Calculated properties

With HLE17, we obtain for a BaI4(100) slab (P-1, #2) (11.5 Å thick layer) an ionization energy of 7.32 eV.

Calculations on NbRh4Al5 (P4/mmm, #123) with r²SCAN yield an energy of formation of -1.01 eV/atom.

With GGA-PBEsol, we obtain for a vanadium substitutional on Nb in TiNbRu2 (P4/mmm, #123) (substituted fraction x = 1/8) a substitution energy of 0.05 eV.

Calculations on BaMg2Ag2Ga2 (R-3m) with GGA-PBEsol yield an energy of formation of -0.28 eV/atom.

Calculations on tetragonal yttrium orthotantalate (I4_1/a, #88) with MN12-SX yield a computed band gap of 6.25 eV. In the lab, YTaO4 (phase not stated) shows an optical gap of 5.0 eV (luminescence excitation spectrum).

Calculations on the (010) surface of V4Pd (Fmmm) (6.4 Å film) with r²SCAN yield a surface energy of 2.41 J/m2.

Calculations on a neutral Se interstitial in Al2Se5 (C2/m, #12) (35-atom supercell) with sX-LDA yield a computed widest gap near the Fermi level of 1.037 eV and a computed gap between filled and empty levels of 1.037 eV.

Calculations on a ZrTi2In5(100) slab (I4/mmm, #139) (10.6 Å thick layer) with HSE yield a computed band gap of 0.00 eV.

With r²SCAN, we obtain for a neutral Se antisite on the Bi site in Bi2InSe4I (C2/m, #12) (24-atom supercell, referenced to the pure elements) a defect formation energy of 2.37 eV.

With HSE12s, we obtain for a nickel tantalate(100) slab (P4_2/mnm, #136) (4.7 Å thick layer) an ionization energy of 9.24 eV.

With MACE-MPA-0 (machine-learned potential), we obtain for a Ba2Sc2Sb2P(100) slab (I4/mmm, #139) (7.4 Å thick layer) a surface energy of 0.64 J/m2.

Calculations on GaBAs2 (P3m1, #156) with GGA-PBEsol yield an energy of formation of 0.05 eV/atom.

Calculations on a La2Pd6Zn(0001) slab (P-3m1, #164) (11.7 Å thick layer) with r²SCAN yield a surface energy of 1.01 J/m2.

Calculations on a V3Mn(110) slab (Fm-3m, #225) (8.2 Å thick layer) with BLYP yield a computed band gap of 0.00 eV.

With r2SCAN+D3(BJ)-ATM, we obtain for a V5S4(101) slab (I4/m, #87) (8.8 Å thick layer) a surface energy of 1.93 J/m2.

With HSE, we obtain for a Mn3Al2B2(100) slab (Cmmm, #65) (5.7 Å thick layer) (remark: doubtful: the cells may differ in a second way, such as a distortion that only some of them made, so their differences needn't come from the stated change) a largest spin moment on one atom of 4.001 μB.